Computed values

| Compound | System | Method | Remark | Hydrogen/deuterium rate ratio of the back reaction at 125 °C | Hydrogen/deuterium rate ratio of the back reaction at 400 °C |
|---|---|---|---|---|---|
| an O vacancy near the interface of SiO2 on Si0.75Ge0.25(001) strained to Si | 5.7 Å into the amorphous SiO2 from interface 1, total charge 0, reaction: Si-Si + a free H atom → Si• + H-Si, or a bridge of H | r2SCAN + harmonic transition-state theory | one path at one site in one model; only H's modes are counted; no tunnelling; not checked against measurements | 4.3 | 2.3 |